DFT results

At the DFT-LDA level, HgInBr4 (P-1) shows a theoretical bandgap energy of 2.10 eV.

At the HSE06 hybrid DFT level, YSc₄Pt₅ (No. 123) shows a theoretical bandgap energy of 0.00 eV.

At the HSE06 hybrid DFT level, Sc6AsN5 (P31m) (+0.5% biaxial strain in the (0001) plane) shows a theoretical bandgap energy of 2.74 eV.

According to vdW-DF-cx, HfZrTiSe6 (P312) (remark: doubtful: the gap is so narrow that the bands may be crossed or inverted) has a theoretical bandgap energy of 0.08 eV.

According to HSE06 hybrid DFT, Ag₃GeF₇ (No. 160) (-1.5% uniaxial strain parallel to [112̄0]) has a theoretical bandgap energy of 2.63 eV.

At the DFT-LDA level, Au₈Ag₃ (No. 12) (under biaxial strain of +3% in the (001) plane, other dimensions fixed) shows a theoretical bandgap energy of 0.00 eV.

At the r²SCANh level, ordered In₀.₆Ga₀.₄As (No. 5) (+1.2% equibiaxial strain in (100)) shows a theoretical bandgap energy of 0.66 eV.

At the r2SCAN meta-GGA level, SrPt3B (P4mm) (on the lattice of CaPt3B) shows a theoretical bandgap energy of 0.00 eV.

According to DFT (PBEsol), ordered Sn₀.₅Si₀.₁₂₅Ge₀.₃₇₅ (No. 160) (-1.5% uniaxial strain parallel to [0001]) has a theoretical bandgap energy of 0.00 eV.

According to HSE06 hybrid DFT, ScHfSb (No. 129) has a theoretical bandgap energy of 0.00 eV.

According to DD-PBE0, C₃₄H₂₂S₄ (No. 12) (remark: doubtful: the k-mesh, or the interpolation on it, may be too coarse) has a theoretical bandgap energy of 1.66 eV.

At the HSE06 hybrid DFT level, NaCl-type plutonium antimonide (+1.5% equibiaxial strain in (001)) shows a theoretical bandgap energy of 0.00 eV.

At the TASK level, W₂VSe₆ (No. 12) shows a theoretical bandgap energy of 0.00 eV.

At the r2SCAN meta-GGA level, MgTiS₃ (No. 15) shows a theoretical bandgap energy of 1.62 eV.

According to optB88-vdW, HfCl2 (Fmm2) has a theoretical bandgap energy of 0.76 eV.

At the HSE06+D3(BJ) level, C₆H₃Cl₂NO₂ (No. 11) (at a pressure of 6 GPa) shows a theoretical bandgap energy of 2.75 eV.

According to HSE06@PBE, PbMgS2 (P3m1) (on the lattice of PbCdS2) has a theoretical bandgap energy of 1.94 eV.

According to PBEsol+DMFT, Zr₆CrAs₂ (No. 189) (at a pressure of 15 GPa) has a theoretical bandgap energy of 0.00 eV.

According to DFT-LDA, Ni2Ge (P63/mmc) (+1.6% uniaxial strain along [11-20]) has a theoretical bandgap energy of 0.00 eV.

At the v2-sregTM level, zirconium triselenide (ZrSe₃) (No. 11) (-0.8% uniaxial strain parallel to [001]) shows a theoretical bandgap energy of 0.62 eV. In the lab, unstrained ZrSe3 (ZrSe3 type, P21/m) shows an optical gap of 1.25 eV.

According to HSE06 hybrid DFT, K₂FeF₅ (No. 123) has a theoretical bandgap energy of 4.76 eV.

At the DFT (PBEsol) level, HfGeSi₂O₈ (No. 143) shows a theoretical bandgap energy of 4.56 eV.

At the r2SCAN meta-GGA level, LaMn7O12 (Im-3) (at 2 GPa) shows a theoretical bandgap energy of 0.00 eV.

According to LDA (VWN), VCuIn₂ (No. 123) has a theoretical bandgap energy of 0.00 eV.